First-principles data

Crystal; Theory; Remark; d_NN(Ni–Te), q = -1 [angstrom]; net Bader charge of Ni in the -1 charge state [e]; d_NN(Ni–Te), q = -2 [angstrom]; net Bader charge of Ni in the -2 charge state [e]
substitutional defect Ni_Mo in an unsupported 2H-MoTe2 sheet one monolayer thick; hybrid DFT (HSE06); such sites, shapes and spins missed their lab check; 2.57; 0.00; 2.56; 0.02